First-principles data

compound  system  theory  remark  increase in potential energy at t = 6.2 fs [eV]  increase in potential energy at t = 13.25 fs [eV]  increase in potential energy at t = 19.95 fs [eV]  increase in potential energy at t = 28.84 fs [eV]  increase in potential energy at t = 37.84 fs [eV]  increase in potential energy at t = 48.34 fs [eV]
clean amorphous HfO2 after addition of HF at 0.8 nm⁻²  recoil ejection of F from the surface, F atom 0.21 Å below the topmost atom, with 1 F-Hf bond to the surface, 7.94 eV recoil along the outward surface normal, 1.19 nm² cell, 0 K, single trajectory  r2SCAN molecular dynamics  the fragment may still share charge with the slab where its flight was stopped; a learned potential made the glass  1.44  3.06  4.00  4.83  5.34  5.64